Relaxed structures from a DFT study of Ta on Zn's site in MgZn7Se8 (F-43m)

They can include metastable forms and reference structures, such as a clean host or a free molecule. Learned potentials proposed many of the starting structures, and made any amorphous part.

A periodic cell (Mg4Se32TaZn27, charge +3), relaxed in r2SCAN with forces of up to 0.11 eV/Å left:
64
Lattice="0 11.4043 0 -11.4043 0 0 0 0 11.4043" pbc="T T T"
Zn -2.831 2.823 0.008
Zn -8.582 8.572 0.006
Se -4.269 1.422 1.422
Se -7.164 4.24 1.428
Se -1.421 4.269 1.416
Se -9.982 7.134 1.421
Se -4.235 7.17 1.43
Se -7.137 9.98 1.417
Se -1.45 9.954 1.446
Se -9.948 1.456 1.456
Zn -5.811 2.746 2.744
Zn -8.659 5.592 2.742
Zn -2.748 5.804 2.741
Zn -5.602 8.654 2.745
Zn -0.012 2.826 2.828
Zn -0.003 8.575 2.824
Zn -8.577 11.394 2.826
Zn -2.829 11.4 2.823
Se -7.167 1.433 4.233
Se -9.971 4.236 4.233
Se -1.436 7.168 4.231
Se -4.236 9.969 4.231
Se -1.428 1.424 4.263
Se -4.297 4.291 4.289
Se -7.111 7.11 4.292
Se -9.979 9.976 4.261
Zn -8.67 2.733 5.586
Zn -2.751 8.654 5.597
Mg -5.698 0 5.694
Ta -5.681 5.723 5.677
Mg 0 5.706 5.694
Zn -0.004 11.397 5.689
Zn -2.745 2.743 5.809
Zn -8.661 8.657 5.808
Se -9.982 1.42 7.134
Se -7.076 4.331 7.072
Se -4.294 7.11 7.11
Se -1.422 9.981 7.129
Se -4.235 1.43 7.165
Se -1.431 4.239 7.159
Se -9.975 7.169 7.164
Se -7.163 9.971 7.158
Zn -0.001 2.824 8.574
Zn -0.014 8.574 8.576
Zn -8.578 11.398 8.572
Zn -2.83 11.388 8.576
Zn -5.587 2.733 8.667
Zn -2.746 5.59 8.656
Zn -8.669 5.816 8.663
Zn -5.813 8.657 8.656
Se -1.46 1.454 9.944
Se -9.95 9.944 9.944
Se -7.14 1.422 9.974
Se -4.236 4.236 9.969
Se -9.978 4.264 9.974
Se -1.428 7.137 9.975
Se -7.168 7.167 9.968
Se -4.268 9.977 9.976
Mg -11.4 0.005 11.396
Zn -8.577 2.826 11.4
Mg -5.698 5.706 11.401
Zn -0.003 5.705 11.397
Zn -2.828 8.577 11.4
Zn -5.701 11.399 11.402

A periodic cell (Mg4Se32TaZn27, charge +1, atomic moments summing to 1.4 μB), relaxed in r2SCAN with forces of up to 0.24 eV/Å left:
64
Lattice="0 11.4043 0 -11.4043 0 0 0 0 11.4043" pbc="T T T"
Zn -8.566 2.838 0.003
Zn -2.841 8.563 0.002
Se -4.268 1.417 1.414
Se -7.163 4.241 1.445
Se -1.417 4.268 1.41
Se -9.987 7.136 1.414
Se -4.237 7.168 1.448
Se -7.136 9.986 1.409
Se -1.452 9.952 1.444
Se -9.948 1.457 1.455
Zn -5.739 2.799 2.799
Zn -0.003 2.836 2.838
Zn -8.605 5.665 2.799
Zn -2.802 5.732 2.798
Zn -5.672 8.602 2.799
Zn -0.011 8.563 2.832
Zn -8.57 11.397 2.835
Zn -2.84 11.394 2.833
Se -7.17 1.447 4.232
Se -9.955 4.235 4.234
Se -4.227 4.225 4.223
Se -7.179 7.177 4.223
Se -1.451 7.167 4.234
Se -4.236 9.953 4.234
Se -1.421 1.416 4.263
Se -9.989 9.982 4.263
Mg -5.699 0.003 5.696
Zn 0 -0.001 5.695
Zn -8.604 2.797 5.667
Zn -2.802 2.8 5.735
Mg -11.401 5.705 5.696
Ta -5.693 5.711 5.692
Zn -8.604 8.601 5.734
Zn -2.8 8.604 5.67
Se -9.985 1.417 7.135
Se -1.414 9.99 7.133
Se -4.238 1.451 7.164
Se -7.168 4.235 7.165
Se -1.448 4.243 7.158
Se -9.953 7.166 7.164
Se -4.225 7.179 7.177
Se -7.161 9.955 7.158
Zn -5.671 2.799 8.602
Zn -0.01 2.837 8.559
Zn -8.605 5.732 8.6
Zn -2.801 5.666 8.601
Zn -5.738 8.602 8.6
Zn -0.002 8.56 8.562
Zn -8.566 11.393 8.56
Zn -2.844 11.401 8.561
Se -1.459 1.454 9.942
Se -7.167 7.165 9.949
Se -9.949 9.945 9.943
Se -7.141 1.418 9.98
Se -4.238 4.237 9.95
Se -9.986 4.263 9.98
Se -1.418 7.137 9.983
Se -4.268 9.985 9.983
Mg -11.4 0.005 11.396
Zn -5.701 0 11.398
Zn -2.843 2.835 11.399
Mg -5.699 5.705 11.399
Zn 0.001 5.703 11.397
Zn -8.568 8.559 11.397

A periodic cell (Mg4Se32TaZn27, charge -1, atomic moments summing to 1.3 μB), relaxed in r2SCAN with forces of up to 0.29 eV/Å left:
64
Lattice="0 11.4043 0 -11.4043 0 0 0 0 11.4043" pbc="T T T"
Mg -5.705 5.731 0.025
Zn -8.51 8.637 0.049
Zn -5.783 11.369 0.035
Se -4.278 1.431 1.393
Se -9.925 1.463 1.437
Se -1.382 4.24 1.376
Se -10.031 7.135 1.355
Se -4.145 7.149 1.379
Se -1.427 9.974 1.432
Se -7.162 4.232 1.457
Se -7.066 9.94 1.465
Zn -2.823 0.031 2.808
Zn -11.395 2.819 2.821
Zn -8.683 5.622 2.77
Zn -2.802 5.662 2.782
Zn -11.402 8.558 2.848
Zn -8.509 11.355 2.771
Zn -5.679 2.826 2.863
Zn -4.805 7.726 3.693
Se -7.508 7.386 4.013
Se -7.172 1.452 4.232
Se -4.249 4.284 4.236
Se -1.454 7.173 4.234
Se -1.437 1.468 4.256
Se -9.982 4.208 4.25
Se -10.031 10.049 4.269
Se -4.141 10.036 4.26
Ta -5.882 6.048 5.353
Zn -0.028 0.055 5.684
Zn -8.53 2.854 5.702
Zn -2.885 2.86 5.69
Mg -0.013 5.709 5.695
Zn -2.798 8.63 5.743
Mg -5.707 11.385 5.676
Zn -8.686 8.624 5.777
Se -9.976 1.45 7.118
Se -7.097 4.318 7.087
Se -4.246 7.174 7.119
Se -4.273 1.468 7.152
Se -1.482 4.254 7.151
Se -9.981 7.149 7.201
Se -7.162 9.939 7.165
Se -1.379 10.031 7.168
Zn -8.542 0.024 8.537
Zn -2.875 0.026 8.549
Zn -5.721 2.863 8.547
Zn -0.009 2.874 8.53
Zn -2.886 5.716 8.544
Zn -8.529 5.698 8.56
Zn -5.678 8.542 8.58
Zn -11.393 8.582 8.586
Se -1.462 1.482 9.923
Se -4.27 4.256 9.941
Se -1.438 7.148 9.937
Se -9.921 9.971 9.937
Se -7.125 1.437 9.962
Se -9.977 4.282 9.959
Se -7.171 7.174 9.957
Se -4.276 10.01 9.976
Mg -11.388 0.03 11.372
Zn -8.545 2.852 11.378
Zn -2.874 2.857 11.381
Zn -0.028 5.72 11.35
Zn -2.823 8.593 11.378

A periodic cell (Mg4Se32TaZn27, charge -3), relaxed in r2SCAN with forces of up to 0.14 eV/Å left:
64
Lattice="0 11.4043 0 -11.4043 0 0 0 0 11.4043" pbc="T T T"
Zn -8.603 8.599 0.082
Se -4.143 7.146 1.347
Se -4.277 1.42 1.352
Se -9.976 1.473 1.419
Se -7.127 4.153 1.353
Se -1.416 4.286 1.352
Se -10.001 7.12 1.401
Se -7.128 10.011 1.393
Se -1.447 9.988 1.415
Zn -2.827 0.04 2.784
Zn -5.659 2.826 2.835
Zn -0.036 2.846 2.794
Zn -2.839 5.663 2.831
Zn -11.317 8.599 2.804
Zn -8.603 11.321 2.805
Zn -7.77 4.912 3.597
Zn -4.873 7.808 3.605
Se -7.562 7.6 3.802
Se -7.205 1.467 4.201
Se -1.475 1.489 4.24
Se -10.03 4.175 4.24
Se -1.466 7.211 4.195
Se -4.32 4.324 4.264
Se -9.999 10.001 4.284
Se -4.139 10.062 4.262
Ta -6.204 6.239 5.166
Mg -5.745 0.004 5.648
Zn -0.008 0.021 5.579
Mg -11.379 5.77 5.635
Zn -8.569 2.858 5.739
Zn -2.897 2.924 5.657
Zn -2.835 8.577 5.745
Zn -7.771 7.808 6.492
Se -10.038 1.43 7.114
Se -4.277 1.503 7.111
Se -7.124 4.34 7.067
Se -1.468 4.3 7.103
Se -4.318 7.142 7.08
Se -1.413 10.055 7.119
Se -10.031 7.165 7.231
Se -7.127 10.052 7.25
Zn -2.894 0.037 8.504
Zn -5.745 2.919 8.487
Zn -0.03 2.898 8.505
Zn -2.897 5.747 8.479
Zn -8.601 0.043 8.556
Zn -8.575 5.665 8.551
Zn -5.659 8.571 8.575
Zn -0.036 8.612 8.56
Se -7.158 1.491 9.914
Se -1.502 1.511 9.894
Se -4.276 4.294 9.903
Se -7.204 7.203 9.936
Se -1.477 7.165 9.914
Se -9.975 9.986 9.931
Se -10.041 4.289 9.976
Se -4.278 10.052 9.983
Zn -5.829 0.019 11.385
Mg -0.032 0.054 11.351
Zn -8.601 2.848 11.362
Zn -2.894 2.901 11.369
Mg -5.745 5.757 11.402
Zn -0.014 5.825 11.385
Zn -2.829 8.618 11.364

A periodic cell (Mg4Se32TaZn27, charge -2, atomic moments summing to 0.6 μB), relaxed in r2SCAN with forces of up to 0.14 eV/Å left:
64
Lattice="0 11.4043 0 -11.4043 0 0 0 0 11.4043" pbc="T T T"
Zn -5.805 11.401 0.005
Zn -8.586 8.594 0.084
Se -7.082 4.124 1.331
Se -4.253 1.411 1.366
Se -9.96 1.454 1.424
Se -1.412 4.272 1.361
Se -10.007 7.098 1.381
Se -4.156 7.154 1.38
Se -7.111 9.988 1.415
Se -1.426 9.975 1.428
Zn -2.816 0.02 2.795
Zn -5.624 2.81 2.841
Zn -0.03 2.821 2.779
Zn -2.825 5.658 2.814
Zn -11.31 8.59 2.815
Zn -8.59 11.316 2.806
Zn -7.95 5.048 3.355
Zn -4.942 7.806 3.614
Se -7.731 7.538 3.858
Se -7.186 1.467 4.198
Se -1.476 1.494 4.24
Se -10.011 4.153 4.244
Se -1.467 7.204 4.2
Se -4.338 4.351 4.269
Se -10.003 10.019 4.304
Se -4.151 10.033 4.26
Ta -6.289 6.225 5.179
Mg -5.714 0.02 5.645
Zn -0.017 0.034 5.602
Mg -11.357 5.782 5.628
Zn -8.567 2.818 5.73
Zn -2.896 2.94 5.662
Zn -2.82 8.591 5.753
Zn -7.896 8.019 6.398
Se -10.02 1.43 7.129
Se -4.264 1.511 7.117
Se -7.138 4.344 7.057
Se -1.445 4.313 7.09
Se -4.333 7.138 7.055
Se -1.409 10.045 7.133
Se -10.005 7.169 7.247
Se -7.078 10.081 7.285
Zn -2.886 0.042 8.512
Zn -5.734 2.912 8.496
Zn -0.031 2.901 8.502
Zn -2.896 5.742 8.463
Zn -8.605 0.046 8.584
Zn -8.572 5.674 8.58
Zn -5.618 8.567 8.594
Zn -0.03 8.622 8.581
Se -7.141 1.479 9.926
Se -1.49 1.512 9.892
Se -4.264 4.29 9.896
Se -7.183 7.203 9.932
Se -1.478 7.164 9.91
Se -10.02 4.274 9.972
Se -9.96 9.978 9.951
Se -4.251 10.042 9.994
Mg -0.032 0.05 11.353
Zn -8.605 2.821 11.357
Zn -2.887 2.891 11.363
Mg -5.712 5.764 11.389
Zn -0.021 5.8 11.367
Zn -2.818 8.609 11.384

A periodic cell (Mg4Se32TaZn27, charge -2, atomic moments summing to 1.9 μB), relaxed in r2SCAN with forces of up to 0.12 eV/Å left:
64
Lattice="0 11.4043 0 -11.4043 0 0 0 0 11.4043" pbc="T T T"
Mg -5.71 5.728 0.021
Zn -8.506 8.637 0.037
Zn -5.801 11.377 0.027
Se -10.017 7.143 1.345
Se -4.294 1.434 1.386
Se -9.93 1.475 1.431
Se -1.399 4.258 1.387
Se -4.149 7.148 1.358
Se -1.435 9.979 1.426
Se -7.165 4.253 1.485
Se -7.073 9.944 1.46
Zn -2.837 0.038 2.813
Zn -11.401 2.831 2.821
Zn -8.676 5.675 2.835
Zn -2.837 5.682 2.828
Zn -11.377 8.571 2.835
Zn -8.507 11.367 2.768
Zn -5.67 2.847 2.885
Zn -4.832 7.699 3.706
Se -7.509 7.399 4.006
Se -1.414 1.443 4.249
Se -7.174 1.458 4.234
Se -1.424 7.18 4.226
Se -9.986 4.201 4.256
Se -4.232 4.262 4.282
Se -4.15 10.046 4.257
Se -10.017 10.06 4.262
Ta -5.857 6.031 5.373
Zn -0.022 0.039 5.689
Zn -2.86 2.832 5.679
Zn -8.521 2.874 5.72
Mg -0.007 5.709 5.695
Zn -8.676 8.57 5.73
Zn -2.837 8.577 5.723
Mg -5.71 11.385 5.678
Se -9.978 1.441 7.12
Se -7.104 4.331 7.074
Se -4.232 7.123 7.143
Se -1.4 10.018 7.147
Se -4.271 1.469 7.151
Se -1.479 4.252 7.153
Se -9.986 7.148 7.203
Se -7.165 9.92 7.152
Zn -8.528 0.012 8.528
Zn -2.879 0.021 8.539
Zn -5.742 2.889 8.517
Zn -0.003 2.876 8.528
Zn -8.521 5.685 8.531
Zn -2.86 5.726 8.572
Zn -5.67 8.52 8.557
Zn -11.401 8.584 8.573
Se -1.467 1.482 9.924
Se -4.27 4.255 9.936
Se -7.174 7.17 9.947
Se -9.93 9.973 9.93
Se -7.133 1.45 9.955
Se -9.978 4.284 9.964
Se -1.413 7.155 9.961
Se -4.294 10.018 9.971
Mg -11.39 0.032 11.372
Zn -8.528 2.877 11.393
Zn -2.879 2.867 11.384
Zn -0.022 5.716 11.366
Zn -2.836 8.592 11.368

A periodic cell (Mg4Se32TaZn27, atomic moments summing to 1.9 μB), relaxed in r2SCAN:
64
Lattice="0 11.4043 0 -11.4043 0 0 0 0 11.4043" pbc="T T T"
Zn -8.546 2.857 0.004
Mg -5.694 5.71 0
Zn -0.016 5.697 0.006
Zn -5.705 11.387 0.006
Se -4.269 1.426 1.406
Se -9.94 1.464 1.448
Se -1.418 4.267 1.413
Se -9.978 7.134 1.405
Se -4.23 7.174 1.447
Se -7.136 9.986 1.413
Se -1.452 9.951 1.444
Se -7.154 4.25 1.459
Zn -8.554 0.005 2.833
Zn -2.843 0.003 2.833
Zn -11.397 2.85 2.833
Zn -5.683 2.845 2.834
Zn -8.558 5.721 2.834
Zn -2.828 5.715 2.827
Zn -11.4 8.56 2.833
Zn -5.689 8.577 2.827
Se -7.153 1.461 4.228
Se -9.943 4.251 4.229
Se -4.251 4.301 4.248
Se -7.103 7.153 4.247
Se -1.448 7.172 4.23
Se -4.232 9.956 4.23
Se -1.414 1.426 4.261
Se -9.978 9.989 4.261
Mg -5.695 0.001 5.692
Zn -8.615 2.788 5.663
Zn -2.835 2.848 5.677
Mg 0.001 5.709 5.692
Zn -8.556 8.569 5.677
Zn -2.828 8.576 5.686
Zn -0.015 11.388 5.694
Ta -5.848 5.557 5.847
Se -10.003 1.401 7.126
Se -4.23 1.464 7.147
Se -1.462 4.253 7.148
Se -9.939 7.173 7.147
Se -4.249 7.155 7.101
Se -7.151 9.942 7.148
Se -1.416 9.988 7.13
Se -7.297 4.107 7.298
Zn -2.836 0.008 8.542
Zn -0.015 2.854 8.537
Zn -11.395 8.567 8.542
Zn -8.549 11.389 8.538
Zn -5.663 2.786 8.615
Zn -8.618 5.742 8.616
Zn -2.834 5.723 8.553
Zn -5.681 8.57 8.553
Se -1.452 1.461 9.936
Se -4.231 4.255 9.939
Se -7.149 7.173 9.939
Se -9.943 9.952 9.936
Se -7.135 1.4 9.994
Se -10.003 4.268 9.994
Se -1.409 7.138 9.97
Se -4.265 9.994 9.971
Mg -11.399 0.005 11.397
Zn -2.838 2.851 11.389
Zn -8.553 8.566 11.389
Zn -2.841 8.561 11.389

A periodic cell (Mg4Se32TaZn27, charge +2, atomic moments summing to 0.7 μB), relaxed in r2SCAN with forces of up to 0.22 eV/Å left:
64
Lattice="0 11.4043 0 -11.4043 0 0 0 0 11.4043" pbc="T T T"
Zn -2.84 2.823 0.006
Se -4.276 1.415 1.417
Se -7.165 4.24 1.431
Se -1.424 4.268 1.416
Se -9.987 7.129 1.419
Se -4.234 7.172 1.439
Se -7.141 9.985 1.406
Se -1.451 9.954 1.445
Se -9.948 1.458 1.456
Zn -5.778 2.776 2.776
Zn -0.011 2.83 2.834
Zn -8.632 5.618 2.772
Zn -2.794 5.754 2.777
Zn -5.649 8.627 2.769
Zn -0.015 8.561 2.829
Zn -8.572 11.396 2.829
Zn -2.844 11.392 2.826
Se -7.168 1.437 4.235
Se -9.962 4.23 4.24
Se -4.296 4.243 4.238
Se -7.111 7.145 4.223
Se -1.456 7.16 4.233
Se -4.241 9.954 4.235
Se -1.433 1.42 4.261
Se -9.982 9.972 4.258
Zn -8.626 2.764 5.633
Zn -2.799 8.607 5.642
Mg -5.697 0.002 5.696
Mg -11.402 5.708 5.692
Ta -5.692 5.724 5.682
Zn -0.009 11.393 5.69
Zn -2.785 2.77 5.772
Zn -8.623 8.614 5.757
Se -9.983 1.418 7.134
Se -7.088 4.265 7.143
Se -7.169 9.961 7.148
Se -1.43 9.973 7.128
Se -4.235 1.436 7.169
Se -1.442 4.239 7.15
Se -4.298 7.142 7.181
Se -9.96 7.166 7.159
Zn -5.637 2.772 8.626
Zn -0.01 2.828 8.565
Zn -2.786 5.615 8.621
Zn -8.626 5.758 8.611
Zn -5.786 8.621 8.622
Zn -0.01 8.558 8.566
Zn -8.573 11.392 8.566
Zn -2.842 11.384 8.575
Se -1.463 1.452 9.944
Se -9.954 9.942 9.942
Se -7.143 1.419 9.973
Se -4.24 4.232 9.964
Se -9.98 4.262 9.969
Se -1.433 7.13 9.972
Se -7.175 7.158 9.956
Se -4.279 9.977 9.98
Mg -11.398 0.006 11.396
Zn -8.571 2.829 11.397
Mg -5.698 5.709 11.401
Zn -0.007 5.699 11.393
Zn -8.579 8.561 11.402
Zn -2.835 8.574 11.399
Zn -5.707 11.4 11.396

A periodic cell (Mg4Se32TaZn27, charge +3), relaxed in r2SCAN with forces of up to 0.17 eV/Å left:
64
Lattice="0 11.4043 0 -11.4043 0 0 0 0 11.4043" pbc="T T T"
Se -4.309 1.426 1.424
Se -1.413 4.262 1.441
Se -9.982 7.16 1.419
Se -4.237 7.171 1.444
Se -1.456 9.935 1.447
Se -7.126 9.976 1.414
Se -9.95 1.487 1.494
Se -7.156 4.245 1.456
Zn -8.457 5.821 2.741
Zn -2.97 11.286 2.729
Zn -5.712 2.855 2.849
Ta -0.007 2.874 2.832
Zn -5.699 8.549 2.845
Zn -0.03 8.546 2.847
Zn -2.962 5.806 2.961
Zn -8.453 11.274 2.967
Se -7.16 1.466 4.236
Se -1.375 1.473 4.228
Se -9.949 4.21 4.215
Se -1.462 7.173 4.248
Se -4.308 4.278 4.276
Se -7.127 7.134 4.281
Se -9.987 9.943 4.276
Se -4.24 9.939 4.254
Zn -5.712 5.726 5.723
Zn -8.534 8.546 5.733
Zn -2.869 8.542 5.727
Mg -5.698 11.399 5.707
Zn -8.454 2.736 5.832
Zn -2.969 2.972 5.818
Mg -0.047 5.759 5.751
Zn -11.29 11.29 5.817
Se -7.127 4.289 7.128
Se -4.286 7.133 7.131
Se -1.436 9.975 7.129
Se -9.987 1.426 7.163
Se -4.24 1.448 7.167
Se -1.456 4.255 7.171
Se -9.931 7.159 7.158
Se -7.155 9.95 7.157
Zn -2.864 5.728 8.545
Zn -5.701 2.857 8.553
Zn -0.029 2.858 8.56
Zn -8.534 5.731 8.552
Zn -11.385 8.554 8.552
Zn -5.711 8.556 8.55
Zn -8.535 11.373 8.56
Zn -2.869 11.377 8.563
Se -1.462 1.455 9.931
Se -9.982 4.283 9.947
Se -4.239 4.257 9.934
Se -7.154 7.166 9.941
Se -9.932 9.948 9.947
Se -7.127 1.421 9.971
Se -1.429 7.138 9.968
Se -4.286 9.975 9.973
Zn -2.966 2.739 11.297
Zn -8.455 2.961 11.284
Zn -11.302 5.81 11.296
Mg -0.048 11.355 11.348
Mg -5.697 5.716 11.391
Zn -8.535 8.554 11.376
Zn -2.864 8.561 11.378
Zn -5.713 11.382 11.382

A periodic cell (Mg4Se32TaZn27, charge +1, atomic moments summing to 1.4 μB), relaxed in r2SCAN with forces of up to 0.27 eV/Å left:
64
Lattice="0 11.4043 0 -11.4043 0 0 0 0 11.4043" pbc="T T T"
Se -9.881 1.413 1.413
Se -4.294 1.422 1.42
Se -1.483 4.329 1.372
Se -9.978 7.144 1.419
Se -4.244 7.176 1.449
Se -7.121 9.969 1.414
Se -7.154 4.251 1.451
Se -1.46 9.946 1.456
Ta -0.002 2.858 2.843
Zn -8.501 5.763 2.811
Zn -5.7 8.554 2.848
Zn -2.906 11.357 2.816
Zn -5.71 2.851 2.851
Zn -2.908 5.746 2.886
Zn -0.012 8.554 2.852
Zn -8.504 11.342 2.892
Se -7.157 1.459 4.243
Se -1.464 7.166 4.241
Se -1.475 1.386 4.316
Se -9.881 4.29 4.289
Se -4.294 4.281 4.28
Se -7.121 7.144 4.283
Se -4.244 9.932 4.252
Se -9.98 9.966 4.281
Zn -2.905 2.886 5.749
Zn -5.706 5.717 5.714
Mg -0.021 5.741 5.733
Zn -2.859 8.54 5.716
Zn -8.546 8.557 5.721
Zn -11.377 11.358 5.748
Mg -5.694 11.403 5.704
Zn -8.504 2.81 5.764
Se -9.98 1.421 7.14
Se -7.121 4.288 7.136
Se -4.281 7.132 7.133
Se -1.435 9.973 7.133
Se -4.244 1.45 7.174
Se -1.459 4.246 7.16
Se -9.936 7.169 7.165
Se -7.153 9.95 7.156
Zn -2.854 5.711 8.543
Zn -11.395 8.556 8.55
Zn -8.546 11.385 8.549
Zn -5.7 2.854 8.551
Zn -0.012 2.85 8.552
Zn -8.547 5.721 8.556
Zn -5.71 8.556 8.55
Zn -2.86 11.389 8.566
Se -1.464 1.461 9.94
Se -4.245 4.253 9.93
Se -7.155 7.165 9.941
Se -9.937 9.942 9.937
Se -7.121 1.419 9.962
Se -9.978 4.283 9.963
Se -1.43 7.141 9.965
Se -4.281 9.973 9.974
Zn -8.501 2.891 11.343
Zn -2.908 2.816 11.36
Mg -5.695 5.713 11.394
Zn -11.375 5.752 11.355
Zn -8.547 8.55 11.385
Zn -2.854 8.562 11.395
Zn -5.707 11.392 11.389
Mg -0.021 11.373 11.366

A periodic cell (Mg4Se32TaZn27, charge -1, atomic moments summing to 1.4 μB), relaxed in r2SCAN:
64
Lattice="0 11.4043 0 -11.4043 0 0 0 0 11.4043" pbc="T T T"
Zn -0.024 5.714 0.023
Zn -2.889 8.499 0.011
Zn -8.598 8.559 0.007
Zn -5.732 11.369 0.007
Mg -0.073 0.06 0.099
Se -9.78 1.38 1.415
Se -4.356 1.454 1.352
Se -1.528 4.291 1.36
Se -9.981 7.105 1.449
Se -1.471 9.824 1.413
Se -7.115 9.911 1.436
Se -7.155 4.252 1.491
Se -4.296 7.128 1.473
Zn -2.027 0.813 2.014
Ta -0.221 2.561 2.746
Zn -5.699 2.819 2.871
Zn -8.567 5.687 2.883
Zn -2.886 5.719 2.872
Zn -0.035 8.532 2.858
Zn -8.466 11.337 2.892
Zn -5.645 8.578 2.953
Se -4.147 10.017 4.118
Se -9.997 4.162 4.188
Se -7.139 1.434 4.285
Se -4.28 4.258 4.307
Se -7.146 7.119 4.291
Se -1.473 7.138 4.267
Se -9.99 9.967 4.289
Se -1.511 1.342 4.572
Zn -2.952 8.598 5.62
Mg -5.628 11.303 5.641
Zn -8.583 2.821 5.689
Mg -11.396 5.67 5.677
Zn -5.733 5.687 5.711
Zn -8.571 8.535 5.723
Zn -2.894 2.883 5.833
Zn -11.376 11.345 5.823
Se -7.177 4.263 7.115
Se -4.3 7.133 7.105
Se -9.955 1.416 7.176
Se -4.302 1.421 7.185
Se -1.448 4.279 7.199
Se -9.972 7.141 7.166
Se -7.171 9.947 7.153
Se -1.459 9.908 7.151
Zn -5.762 2.822 8.528
Zn -2.874 5.733 8.531
Zn -5.736 8.532 8.541
Zn -2.876 11.367 8.547
Zn -0.024 2.826 8.566
Zn -8.59 5.679 8.561
Zn -0.019 8.533 8.589
Zn -8.563 11.367 8.587
Se -1.505 1.451 9.913
Se -4.323 4.283 9.863
Se -7.207 7.158 9.941
Se -7.139 1.404 9.974
Se -9.999 4.261 10.005
Se -1.451 7.1 9.979
Se -4.304 9.942 9.978
Se -10 9.965 9.977
Zn -2.963 2.869 11.314
Zn -8.495 2.882 11.387
Mg -5.739 5.702 11.396

A periodic cell (Mg4Se32TaZn27, charge -1, atomic moments summing to 2.4 μB), relaxed in r2SCAN with forces of up to 0.22 eV/Å left:
64
Lattice="0 11.4043 0 -11.4043 0 0 0 0 11.4043" pbc="T T T"
Mg -0.019 0.036 0.016
Zn -8.584 8.542 0.006
Zn -2.882 8.534 0.009
Zn -5.709 11.377 0.02
Se -1.46 4.304 1.322
Se -9.848 1.438 1.375
Se -4.308 1.466 1.375
Se -9.98 7.103 1.431
Se -7.126 9.939 1.426
Se -1.419 9.88 1.417
Se -7.158 4.252 1.461
Se -4.268 7.151 1.465
Zn -2.486 0.337 2.614
Ta -0.348 2.481 2.824
Zn -2.834 5.699 2.818
Zn -8.521 11.4 2.829
Zn -5.72 2.838 2.854
Zn -8.596 5.645 2.88
Zn -11.395 8.528 2.865
Zn -5.665 8.58 2.896
Se -4.146 10.027 4.11
Se -10.035 4.128 4.174
Se -1.459 7.145 4.241
Se -7.158 1.448 4.256
Se -4.276 4.282 4.274
Se -7.137 7.122 4.257
Se -9.966 9.983 4.281
Se -1.589 1.261 4.719
Zn -2.89 8.6 5.622
Mg -5.641 11.359 5.63
Zn -8.587 2.86 5.676
Mg -11.387 5.655 5.659
Zn -5.72 5.718 5.681
Zn -8.54 8.533 5.69
Zn -2.953 2.941 5.857
Zn -11.32 11.302 5.867
Se -7.149 4.289 7.097
Se -9.96 7.155 7.133
Se -4.288 7.158 7.083
Se -7.147 9.948 7.122
Se -9.939 1.428 7.178
Se -4.311 1.436 7.199
Se -1.454 4.289 7.205
Se -1.446 9.904 7.171
Zn -5.763 2.843 8.534
Zn -8.575 5.702 8.526
Zn -2.884 5.748 8.539
Zn -5.724 8.547 8.531
Zn -2.873 11.379 8.537
Zn -0.02 2.835 8.572
Zn -0.003 8.518 8.579
Zn -8.521 11.375 8.565
Se -1.499 1.449 9.921
Se -4.305 4.276 9.882
Se -7.187 7.166 9.926
Se -9.955 9.945 9.941
Se -7.106 1.396 9.973
Se -9.976 4.279 9.967
Se -1.461 7.138 9.971
Se -4.295 9.959 9.977
Zn -2.904 2.889 11.338
Zn -8.505 2.865 11.361
Mg -5.724 5.715 11.397
Zn -0.009 5.726 11.366

A periodic cell (Mg4Se32TaZn27, charge -3), relaxed in r2SCAN with forces of up to 0.17 eV/Å left:
64
Lattice="0 11.4043 0 -11.4043 0 0 0 0 11.4043" pbc="T T T"
Zn -5.735 0.038 0.026
Zn -0.037 5.797 0.009
Zn -8.594 8.583 0
Mg -0.128 0.128 0.132
Zn -1.94 2.274 0.59
Se -9.746 1.339 1.358
Se -4.327 1.422 1.354
Se -1.511 4.53 1.396
Se -1.465 9.741 1.359
Se -7.123 9.928 1.424
Se -7.165 4.264 1.479
Se -9.948 7.137 1.456
Se -4.369 7.156 1.457
Zn -2.046 0.546 2.311
Ta -0.289 2.487 2.582
Zn -5.662 2.796 2.796
Zn -8.639 5.617 2.885
Zn -2.907 5.801 2.874
Zn -0.02 8.528 2.864
Zn -5.709 8.582 2.931
Zn -8.463 11.382 2.873
Se -10.102 4.068 4.117
Se -4.193 9.988 4.142
Se -7.14 1.475 4.27
Se -4.305 4.289 4.278
Se -7.203 7.101 4.272
Se -1.473 7.18 4.299
Se -10.008 10.007 4.279
Se -1.531 1.415 4.592
Zn -8.6 2.873 5.649
Mg -11.401 5.639 5.635
Mg -5.664 11.341 5.63
Zn -5.745 5.703 5.685
Zn -8.596 8.558 5.689
Zn -2.953 8.599 5.652
Zn -11.39 0.019 5.801
Zn -2.919 2.939 5.831
Se -7.189 4.289 7.104
Se -9.992 7.147 7.134
Se -4.322 7.127 7.104
Se -1.463 9.926 7.112
Se -7.197 9.955 7.14
Se -9.935 1.451 7.163
Se -4.366 1.467 7.16
Se -1.47 4.328 7.205
Zn -0.022 2.866 8.536
Zn -8.595 5.704 8.546
Zn -5.753 8.535 8.525
Zn -2.937 11.371 8.465
Zn -5.725 2.931 8.591
Zn -2.983 5.664 8.598
Zn -0.036 8.555 8.573
Zn -8.595 11.387 8.595
Se -1.474 1.375 9.752
Se -7.15 1.426 9.938
Se -1.49 7.123 9.919
Se -7.205 7.159 9.944
Se -4.228 4.171 9.98
Se -10.012 4.293 10.001
Se -10.026 9.967 9.982
Se -4.346 9.964 9.952
Mg -5.698 5.639 11.34
Zn -8.506 2.876 11.382
Zn -2.95 8.473 11.367
